| Formula | Case | Functional | Remark | Hf 4f7/2 chemical shift referenced to the substrate's own Hf 4f7/2 line [eV] |
|---|---|---|---|---|
| amorphous HfO2 with 6.7 OH per nm² | surface Hf atom (bonded to 6 O, and to Cl of the adsorbate; 3.1 Å below the adsorbate-free surface's top heavy atom) beside the adsorbed product of the step O-H* + O-HfCl3* → (O)2HfCl2* + HCl (earlier: HfCl4 binds at O-H and loses Cl as HCl), coverage 0.84 per nm² | PBEsol ΔSCF on r2SCAN+rVV10 geometries | its lab check passed, but had no case like this; one small patch, and a learned potential made the glass; the product may have lower forms; less sure for a transition metal in a compound | 0.38 |